Calculated properties

At the r²SCAN+rVV10 level, the reaction Si-O + CH3OH → Si-OCH3 + H-O of one molecule with one Si-O bond in organosilicate glass (SiCOH) with CH3/Si = 1/3 (Si30C10O55H30 model) (at one 1.64 Å bond picked as typical, with the attacked Si bonded to 3 O and 1 C, and the leaving O to 2 Si at an angle of 132° to the bond, with the molecule beside it, before it reacts) (remark: the glass is a bond-switching model) shows an atoms-in-molecules (AIM) charge on the Si undergoing attack of 3.16 e, a Bader effective charge of the departing O atom of -1.64 e, a Bader charge on the O atom of the molecule of -1.17 e and a net atomic charge of the transferred H from Bader analysis of 0.60 e.
At the r2SCAN level, an O atom (bonded to 3 Ga; 2.06 Å from the defect) at an O vacancy (charge +2; the missing O was bonded to 3 Ga; nearest metals Ga at 1.6 Å, Ga at 2.5 Å, Ga at 2.7 Å, Ga at 3.2 Å and Ga at 3.3 Å) in amorphous Ga2O3 (remark: not checked against measurements; a learned potential made the glass; without the cell's charged background, about 0.2 eV higher per unit of positive charge; with the core hole its sign may differ) shows an initial-state contribution to the O 1s binding energy shift from the average over O atoms in the defect-free film of 1.32 eV and an initial-state chemical shift of the O 1s XPS binding energy from the same atom's defect-free value of 0.86 eV.
At the rev-vdW-DF2//r²SCAN+rVV10 level, the etch step (*O)2SiF2 + CHF3(g) → (*O)SiF3 + *OCHF2 (CHF3 breaking the Si-O back bond; once the site has reacted with 1 HF) on a-SiO2 with 4.1 F atoms/nm² (at the Si that starts bonded to F at 1.56, F at 1.57, O at 1.60 and O at 1.60 Å, whose 1.60 Å bond breaks, 1.45 nm² cell) (remark: not checked against measurements; one patch of a glass that a learned potential made; one site of one small amorphous model; the surface is metastable, as it has a lower form) shows a pre-reaction adsorption energy (negative = favorable) of -0.30 eV, a reaction energy from separated reactants to product of -0.33 eV and a reaction energy ΔE at the best site identified (product minus isolated reactants) of -0.42 eV.
According to ωB97X-D3(BJ), gaseous Sc(NEtMe)2(OH) (name: bis(ethylmethylamido)(hydroxo)scandium) has an E_ZPE of 6.343 eV.
At the r2SCAN level, calcium oxide [#225] (in tension along [110], other stresses relaxed) shows a minimum phonon frequency over q-points commensurate with a small supercell at a tensile strain of 15% (excluding acoustic modes at Γ, imaginary given as negative) of 0.55 THz.
According to RPBE on r²SCAN geometries, dissolved Rh in TaN [P-62m] (rich limits set by the pure elements or spontaneous vacancies, ignoring other compounds) (remark: not checked against measurements; may not be converged with the cell's size; this route is in doubt) has an activation energy for interstitial diffusion at equilibrium under Ta-rich conditions, referenced to the most stable site of 6.18 eV and an activation energy for interstitial diffusion at equilibrium under N-rich conditions, referenced to the most stable site of 8.14 eV.
According to r2SCAN, amorphous indium niobium oxide (In:Nb = 5:1 in atomic ratio) with interstitial hydrogen (mean over sites) (remark: a learned potential made the glass; not checked against measurements; in r2SCAN it would probably ionise first at some sites) has a lowest elementary-step migration energy of metal-bound H to another metal, charge -1 of 0.91 eV.
At the HSE06 ΔSCF on r²SCAN+rVV10 geometries level, an F atom (bonded to Cl; one of 2 alike) of intact adsorbed ClF3 on HfO2 (amorphous, 6.7 surface OH per nm²) (coverage 0.84 per nm²) (remark: not checked against measurements; one small patch, and a learned potential made the glass; at best metastable, as a reacted form is lower; less sure, as electrons probably drifted into a level that the hole pulls down) shows a F 1s core-level shift vs. the mean of the 2 F atoms bonded to Cl in gas-phase ClF3 of -5.03 eV.
At the DLPNO-CCSD(T)/CBS//B3LYP-D4 plus ωB97M-V/SMD solvation level, Zr-N bond breaking by aqueous HCl etchant on surface-oxidized Zr nitride (surface cluster model ZrF3-NH2) (3 further explicit waters, etchant at 1 mol/L, its parts already together, a path on which the metal first binds the new group) (remark: this method missed its lab check; includes the metal's uptake of water; the metal may hold too few waters) shows a free energy of the pre-reaction complex with respect to the isolated reactants at 25 °C of -175.3 kJ/mol, a free energy of the Zr–Cl bond-forming transition state TS1 relative to the isolated reactants at 25 °C of -146.4 kJ/mol, a relative Gibbs energy ΔG of the intermediate (bond uncleaved, incoming non-water group bound to the metal, 25 °C, separated reactants as zero) of -177.0 kJ/mol, a free energy of the second transition state (Zr–N bond breaking and hydrogen transfer) with respect to the isolated reactants at 25 °C of -133.5 kJ/mol and a G_rel of the product complex (25 °C, reference: infinitely separated reactants) of -188.9 kJ/mol.
At the rev-vdW-DF2//r²SCAN+rVV10 level, the etch step *TiF + *F → TiF2(g) (the Ti is an adatom, and takes F from the terrace) on Ti(0001) with its terrace covered by 3.4 F per nm² (1.19 nm² cell) (remark: not checked against measurements; its electronic state is in doubt; r2SCAN+rVV10's magnetism here may be an artefact) shows an activation barrier of 0.54 eV and an Ea,rev (from the adsorbed products) of 0.34 eV.
According to HISS, a pair made of phosphorus incorporated on the nitrogen sublattice and a nitrogen-site vacancy (P_N–V_N) in alpha-gallium nitride (net spin 1 μB at charge 0 and 0 μB at charge -1) (remark: this method missed its lab check) has a (−1/0) acceptor level above the valence band of 3.30 eV and a (−1/0) acceptor level below the conduction band of 0.76 eV.
At the HSE06-D3(BJ)//r²SCAN+rVV10 level, the etch step (*Si)3Si(OH) + H2O(g) → (*Si)2Si(OH)2 + *SiH (H2O breaking the Si-Si back bond) on fully OH-capped Si(111) (1:1 ratio of OH to top-layer Si) (1.15 nm² cell) (remark: its k-points omit Γ, so the gap may be too wide) shows a computed electronic gap of the starting thin slab model, counting surface states of 1.74 eV, a slab valence band maximum (VBM) including surface states, relative to vacuum, before reaction of -4.92 eV, an E_LUMO − E_vac of the slab before reaction of -3.18 eV, a computed E_gap (thin slab, incl. surface states, TS) of 1.62 eV and a computed bandgap of the thin slab with surface states in the adsorbed-product configuration of 1.74 eV.
According to r²SCAN+rVV10, a surface O atom (bonded to H and 2 Al, and to Al of the adsorbate; donating 2 H bonds to O; 0.1 Å above the adsorbate-free surface's top heavy atom) beside the adsorbed product of the step O-AlMe(OiPr)* + H2O2 → O-Al(OMe)(OiPr)* + H2O (earlier: AlMe2(OiPr) monomer binds at O-H and loses Me as CH4) on α-Al2O3 (0001) (hydroxylated, bridging OH: 15.3 nm⁻²) (coverage 0.73 per nm²) (remark: the product may have lower forms) has a bonded O–H distance of 0.99 Å, a min. O-Al bond distance of 1.86 Å, a largest bond length d(O–Al) of 2.18 Å, a surface–adsorbate O–Al bond length of 1.89 Å and a shortest H···acceptor distance for H-bonds donated to O of 1.92 Å.
At the HISS level, O interstitial defect in the vicinity of the monoclinic HfO2(001)/a-SiO2 interface (2.3 Å into the monoclinic HfO2 from interface 2, bonded to 3 Hf at charge 0, bonded to 3 Hf at charge -2) (remark: one site in one model; a metastable level in HSE06; the defect moves or rebonds away from this site; its depth differs with its charge; the same calculation in HSE06 missed its lab check) shows a thermodynamic transition level ε(-1/-2) referenced to the valence band maximum of monoclinic HfO2 of 2.46 eV.
At the rev-vdW-DF2 level, the elementary step CH3C(CH3)NCCH3* → CH3C(CH2)NCCH3* + H* on the Al/Cu-terminated θ-CuAl2(101) surface shows a length of the breaking C-H bond in the transition state of 1.62 Å, an imaginary frequency of the transition state (magnitude, rigid slab) of 791 1/cm, a q_ads(TS), net Bader charge of -1.22 e and a ΔZPE‡ (forward) of -0.18 eV.
According to ωB97M-V/SMD//B3LYP-D4, the second intermediate in the aqueous cleavage of the Si-N bond of Si(NH2)3-N(SiH3)2 (a cluster model of silicon nitride) by water (helped by acetic acid) (3 further explicit waters, etchant at 1 mol/L, associative path; at this point: adduct) has a Wiberg bond order between the central Si and the leaving N of 0.65, an IAO charge on the central Si atom of 1.71 e, a net atomic charge of the leaving N from IAO population analysis of -1.33 e and a bond order (Wiberg) of the new Si–O linkage of 0.55.